Simulation summary

Rh5Sn (C2/m), (010) surface plane, 3.9 Å film | r2SCAN meta-GGA | surface energy 2.07 J/m²